First-principles data

Within r2SCAN+U, rhombohedral C1 Co1 O3 (R-3c) is found to have a maximum magnetic moment on an individual atom of 2.64 μ_B, a μ0M of 0.00 T and an energy gain of the FM state over the most stable alternative spin configuration of -6 meV per magnetic atom. When it is measured, the saturation magnetisation is 0.0603 T (in the basal plane, spontaneous weak ferromagnetic moment of canted antiferromagnet, not sublattice saturation).
The (110) face of tetragonal Al1 Cu2 Ga1 Se4 (I-4) was studied in r²SCAN, where its surface formation energy equals 0.5 J/m^2.
Pb15CdZr16O48 (Imm2) was studied in HSE (remark: with spin-orbit coupling), where its energy above the lowest-energy combination of other phases equals 67 meV atom⁻¹.
Within r2SCAN+rVV10, tetragonal Cu1 Pd1 Zr1 (P4/nmm) is found to have a net magnetic moment μ of 0.0 μB/atom.
Fluorine at an interstitial site in inverse spinel Zn2SnO4 (Imma) was studied in r²SCAN (remark: may include the filling of a band), where its binding energy of an extra fluorine atom to the host lattice equals -0.31 eV.
Within HSE, cubic pyrochlore Ca2Ta2O7 is found to have a calculated lowest direct bandgap of 3.79 eV.
Within r2SCAN+rVV10, the (001) face of příbramite (CuSbSe2) (Pnma) is found to have a surface formation energy of 0.3 J/m^2.
Within r²SCAN, BiBO3 (P21/c) is found to have a calculated lowest direct bandgap of 3.67 eV.
Within r²SCAN, Ba3Ag11 (Immm) is found to have a modulus of elasticity in shear of 19 GPa and a Young's modulus E of 51 GPa.
Within r²SCAN, triclinic B8 F31 Fe1 Ga8 (P1) is found to have a ΔEf of -2.5 eV per atom.
rhombohedral Cd1 Hg1 Te2 (R3m) was studied in r²SCAN, where its ΔEf equals -0.4 eV per atom.
tetragonal Al8 Ce1 Mn4 (I4/mmm) was studied in r²SCAN, where its density equals 4.65 g/cm^3, its energy above the lowest-energy combination of other phases equals 2 meV atom⁻¹, its cohesive energy of the solid equals 3.86 eV per atom and its total DOS at the Fermi energy equals 0.47 per eV per atom.